First-principles data

ωB97M-V//r2SCAN+rVV10 predicts that ZnEt2 adsorbed on bare Ge(100), with buckled dimers (p(2×2)) (coverage 0.78 per nm², intact) (remark: the same calculation in r2SCAN+rVV10 missed its lab check; at best metastable, as a reacted form is lower in r2SCAN+rVV10) has an adsorption energy (negative if bound) of -1.03 eV.

ωB97M-V/SMD//B3LYP-D4 with 12 explicit outer waters plus a DLPNO-CCSD(T) correction found without them predicts that the aqueous-phase deprotonation reaction [Zn(NH2OH)(H2O)5]²⁺ → [Zn(NH2OH)(OH)(H2O)4]⁺ + H⁺ (ligand, in any protonation state: hydroxylamine) (remark: the same calculation in ωB97M-V/SMD missed its lab check; the method's mean absolute error on like measurements is 1.9 log units) has a pKa at 25 °C of 6.3.

scalar-relativistic PBE0 predicts that an isolated neutral In–Sb atom pair (lowest electronic state found, relative to the separate atoms) (remark: not checked against measurements) has an interaction energy (0.35 Å apart) of 9271.5 eV, an interaction energy (0.4 Å apart) of 6451.6 eV, an interaction energy (0.45 Å apart) of 4690.7 eV, an interaction energy (0.5 Å apart) of 3490.7 eV, an interaction energy (0.6 Å apart) of 1983.7 eV and an interaction energy (0.7 Å apart) of 1152.2 eV.

r²SCAN gives wurtzite AlN with Y on 16.7% of the cation sites, with the dopants confined to every second basal plane (stress-free, Al40Y8N48 cell) a longitudinal sound speed along c at open circuit of 9.41 km/s.

r2SCAN + Boltzmann transport with a constant mean free path gives A15 OsMo3 (r2SCAN structure) (remark: this method missed its lab check; the mean Hall coefficient's sign depends on the scattering that is assumed; the bands' parts of the mean Hall coefficient nearly cancel, so unequal scattering could change even its sign) an ordinary weak-field Hall coefficient at 295 K (negative if electron-like) of 0.062 ×10⁻¹⁰ m³/C.

ωB97M-V/SMD//B3LYP-D4 with no outer waters predicts that the neutral complex [Co(HO2)(OH)(H2O)4] in water (octahedral, quartet, ligand bound by 1 O, protonated at O; ligand, in any protonation state: peroxide) has an intrinsic atomic orbital charge on Co of 1.37 e, an intrinsic atomic orbital charge on the HO2 ligand of -0.88 e, a mean intrinsic atomic orbital charge per water ligand of 0.06 e, an intrinsic atomic orbital charge on the hydroxide ligand of -0.74 e, an intrinsic atomic orbital charge on the most positive H of 0.430 e and a spin population on Co of 2.75.

HSE06 on r2SCAN geometries predicts that an O atom (bonded to 1 In, 2 Ga and 1 Zn at 1.88 to 2.14 Å) in amorphous In-Ga-Zn oxide (In:Ga:Zn = 2:2:1) (defect-free, quenched sample 1) (remark: such values missed their lab check; a learned potential made the glass) has a quadrupole coupling C_Q of ¹⁷O of 1.96 MHz.

LAK on r2SCAN geometries gives an O atom (bonded to 3 Ga and 1 Zn; 2.71 Å from the defect) at an O vacancy (charge +2; the missing O was bonded to 1 In, 1 Ga and 1 Zn; nearest metals Zn at 2.0 Å, In at 2.3 Å, Ga at 2.9 Å, Zn at 3.2 Å and Ga at 3.3 Å) in amorphous InGaZnO4 with a low mass density of 4.75 g cm⁻³ (remark: such values missed their lab check; a learned potential made the glass) a quadrupole coupling C_Q of ¹⁷O of 1.71 MHz.

scalar-relativistic ωB97M-V predicts that an isolated neutral H–Na atom pair (lowest electronic state found, classical scattering by the repulsive part of the potential, by centre-of-mass energy) (remark: not checked against measurements) has a momentum-transfer cross section (at 100 eV) of 0.464 Å², a momentum-transfer cross section (at 300 eV) of 0.184 Å² and a momentum-transfer cross section (at 1000 eV) of 0.0525 Å².

RPBE//rev-vdW-DF2 gives AlH(CH3)Cl* → Al(CH3)Cl* + H* on the Al-terminated RuAl(100) surface an activation barrier from the adsorbed reactant of 0.94 eV and an energy of the transition state relative to the gas-phase reactant of -0.67 eV.

r²SCAN gives a Zn atom (bonded to 4 O; 2.46 Å from the defect) at interstitial H (charge +1; as a hydroxyl; nearest metals Zn at 2.5 Å, Zn at 2.5 Å, Zn at 2.5 Å, Ga at 3.2 Å and Ga at 3.2 Å) in amorphous In-Ga-Zn oxide (In:Ga:Zn = 1:2:1) (remark: not checked against measurements; a learned potential made the glass; without the cell's charged background, about 0.2 eV higher per unit of positive charge; with the core hole its sign may differ) an initial-state Zn 1s binding-energy shift (relative to its element's mean in the defect-free film) of 0.04 eV and an initial-state Zn 1s binding-energy shift (relative to the same atom without the defect) of 0.28 eV.

RPBE + Boltzmann transport with electron-phonon scattering gives L21 AlNbRu2 (remark: the same calculation in r2SCAN missed its lab check; it has a gap, or nearly one, in some functional, so may be no metal) a phonon-limited resistivity at 295 K of 37.1 μΩ cm and an electron mean free path at 295 K, as ρλ over the phonon-limited resistivity of 32.7 nm.

ωB97M-V//ωB97X-D3(BJ) predicts that the gas-phase ion-pair formation e⁻ + Si(OH)2(OMe)2 → Si(OH)2(OMe)⁺ + OCH3⁻ + e⁻ (remark: not checked against measurements) has a thermochemical threshold energy at 0 K of 10.22 eV.

HSE06 predicts that an O vacancy with added F near the interface of amorphous Al2O3 on amorphous InGaZn4O7 (1.0 Å into the amorphous InGaZn4O7 from interface 1) (remark: one site in one model; shallow levels aren't counted) has a stable charge across the gap of amorphous InGaZn4O7 of 1 e.

HSE06 predicts that Nb on Si's site in a stack of amorphous SiO2 between Ru(0001) electrodes with 1.1 more O per nm² (2.5 Å from the electrode's outer plane at interface 1, at a site bonded to 4 O, 10.5×10¹³ per cm²) (remark: one site in one model; run without spin; only its sign was checked against measurements) has a shift of the electron barrier (positive if the effective work function rises) of -0.23 eV.

r2SCAN+rVV10//rev-vdW-DF2 gives CH2CHI adsorbed on Pt(111) (remark: the same calculation in rev-vdW-DF2 missed its lab check) an adsorption energy (negative if bound) of -2.64 eV and a formation energy (against CH4(g), HI(g) and H2(g)) of 0.56 eV.

r2SCAN+rVV10 predicts that single Ni atom on freestanding 1H-WS2 monolayer with one S vacancy in the top S layer (remark: not checked against measurements) has a barrier to pass through the sheet from where it lands (from above) of 4.75 eV and a barrier to pass through the sheet from where it lands (from below) of 3.52 eV.

r2SCAN+rVV10 predicts that an N dangling bond (backed by two Si and one Ga) near the interface of Si3N4 on the polar faces of Al0.25Ga0.75N (1.1 Å into the amorphous Si3N4 from interface 1, the metal face, (0001), of Al0.25Ga0.75N against Si3N4, total charge 0, reaction: N-H + H′2 → N-H′ + HH′) (remark: one path at one site in one model; an end point may not be fully relaxed; not checked against measurements) has an energy of the final state relative to the neutral passivated site alone and H2 in the gas of 1.63 eV.

TASK on r2SCAN geometries predicts that InGaZnO4:Nb (R3m, 25% substitution on the Zn site, [Nb] = 3.1×10²¹ cm⁻³) (crystal with Ga and Zn in separate layers, periodic array of neutral dopants, at the undoped r2SCAN lattice, no spin-orbit coupling) (remark: the same calculation in HSE06 missed its lab check) has an optical effective mass along c (undoped host with as many electrons in rigid bands) of 1.07 m_e and an optical effective mass perpendicular to c (undoped host with as many electrons in rigid bands) of 0.549 m_e.

ωB97M-V//ωB97X-D3(BJ) gives the insertion reaction SiH3N(CH3)2 + SiF2 → CH3N(CH3)SiH2SiHF2 in the gas phase a Eckart tunneling factor at the highest transition state (100 °C) of 1.1, a Eckart tunneling factor at the highest transition state (200 °C) of 1.1, a Eckart tunneling factor at the highest transition state (300 °C) of 1 and a Eckart tunneling factor at the highest transition state (400 °C) of 1.

optB88-vdW//rev-vdW-DF2 predicts that SiClN(CH3)2(a) → N(CH3)2(a) + SiCl(a) at the Si-terminated TaSi2(10-12) surface (remark: not checked against measurements) has a reaction energy (each species adsorbed separately) of -0.20 eV.

r2SCAN+rVV10 predicts that W single atom on suspended monolayer h-BN with a single V_N defect (where it lands from below) (remark: this method missed its lab check) has a height above the sheet's mid-plane of -1.74 Å.

rev-vdW-DF2 predicts that Mo(C6H6)(CO) adsorbed on the Mo(110) surface (remark: close to its periodic image, so may depend on the cell's size) has a net Bader charge on the adsorbate of -1.97 e, a work function change on adsorption (one adsorbate per 1.12 nm²) of -0.73 eV and a highest harmonic wavenumber of the adsorbate of 3084 cm-1.

harmonic transition-state theory on rev-vdW-DF2 gives the reaction H2* → 2 H* on Ru(0001) precovered with 1.3 dmpd per nm² (1.59 nm² cell, dmpd: 2,4-dimethylpentadienyl) (remark: this method missed its lab check on clean surfaces' barriers) a log10 of the forward rate constant in s⁻¹ (200 °C) of 12.0, a log10 of the forward rate constant in s⁻¹ (300 °C) of 12.2, a log10 of the forward rate constant in s⁻¹ (400 °C) of 12.3, a log10 of the backward rate constant in s⁻¹ (300 °C, per site at unit coverages) of 7.7 and a log10 of the reaction probability per collision from the gas (300 °C, if the layer doesn't block it) of 0.0.

ωB97M-V/SMD//B3LYP-D4 gives the fourth transition state in the aqueous cleavage of the Si-O bond of SiF3-OSi(OH)3 (a cluster model of SiO2) by HF with H3PO4 (3 further explicit waters, etchant at 1 mol/L, its parts already together, associative path; at this point: H transfer) a Si-O Wiberg bond order (bond to the leaving group) of 0.36, an intrinsic atomic orbital charge on the central Si of 1.99 e and an intrinsic atomic orbital charge on the leaving O of -0.83 e.

HSE06 on r2SCAN geometries gives a Ga atom (bonded to 4 O; 3.86 Å from the defect) at interstitial H (charge -1; as H on metal; nearest metals Zn at 1.7 Å, In at 2.1 Å, Zn at 2.3 Å, Ga at 2.6 Å and In at 3.2 Å) in non-crystalline In–Ga–Zn oxide with [In]:[Ga]:[Zn] = 1:1:2 (remark: such values missed their lab check; a learned potential made the glass; usually not the lowest form at this charge) a quadrupole coupling C_Q of ⁷¹Ga of -16.0 MHz.

transition-state theory on rev-vdW-DF2//r2SCAN+rVV10 (no better than guessing on published processes) gives the initial uptake of tricarbonyl(2,3-dimethylbutadiene)ruthenium after the inhibitor butanethiol (100 Pa; a full layer wherever it stays) on bare Cu(111) versus methylated amorphous SiO2 (a model of SiOCH), with 2.8 Si-CH3 and 1.4 OH per nm² (precursor at 10 Pa) (remark: this method missed its lab check on sticking probabilities; first steps on ideal surfaces, not a film's selectivity; one patch of a glass that a learned potential made; the limits are for a further step that takes 1 s or no time; the slab may have a lower form; this approach missed its lab check on selectivity; uptake on Cu(111) is rough; uptake on SiOCH may be too low) a lower limit of log10 of the uptake rate on Cu(111) over that on SiOCH (250 °C) of -38.0 and a upper limit of log10 of the uptake rate on Cu(111) over that on SiOCH (250 °C) of -35.5.

r2SCAN+rVV10 gives a shorted capacitor of tetragonal (P4mm) PbZr0.5Ti0.5O3 (001) between Cu(001) electrodes (17 cation planes thick, ending in (Zr,Ti)O2, ordered alloy, fcc Cu strained to fit the film, abrupt single-domain model, planes counted from the interface that the polarization points away from) (remark: not checked against measurements) a density of states at the Fermi level in cation plane 13 of 0.00062 per eV per cation, a density of states at the Fermi level in cation plane 14 of 0.00025 per eV per cation, a density of states at the Fermi level in cation plane 15 of 0.013 per eV per cation, a density of states at the Fermi level in cation plane 16 of 0.015 per eV per cation and a density of states at the Fermi level in cation plane 17 of 0.27 per eV per cation.

HSE06 on r2SCAN geometries predicts that an O atom (bonded to 3 Ga; 3.65 Å from the defect) at an O vacancy (charge 0; the missing O was bonded to 3 Ga; nearest metals Ga at 1.3 Å, Ga at 1.7 Å, Ga at 3.0 Å, Ga at 3.2 Å and Ga at 3.3 Å) in amorphous Ga2O3 (remark: such values missed their lab check; a learned potential made the glass; includes a lasting rearrangement of the glass) has a quadrupole coupling C_Q of ¹⁷O of 6.20 MHz.

PBEsol predicts that Ir_5 on single-layer MoSe2 (lowest form found, unreacted with the surface) (remark: the same calculation in r2SCAN+rVV10 missed its lab check; rests on an intact structure that is metastable against reacting with the surface) has a binding energy per atom against isolated adatoms (positive if bound) of 1.54 eV, an energy to detach one atom as an isolated adatom of 2.26 eV and an energy to split into adsorbed clusters of 3 and 2 atoms of 4.01 eV.

ωB97X-D3(BJ) predicts that gaseous MoBr2(CO)3⁺ (doublet, cation of: dibromotricarbonylmolybdenum) has a smallest C-Mo-C angle of 93 degrees and a largest C-Mo-C angle of 174 degrees.

PBEsol ΔSCF on r2SCAN+rVV10 geometries gives an O atom (bonded to H and C, and to Al of the surface) of intact adsorbed iPrOH on Al2O3 (amorphous, 7.2 surface F per nm²) (coverage 0.90 per nm²) (remark: not checked against measurements; one small patch, and a learned potential made the glass; the surface is metastable, as it has a lower form) a core-level O 1s binding-energy shift (relative to O bonded to H and C in gaseous iPrOH) of 2.18 eV.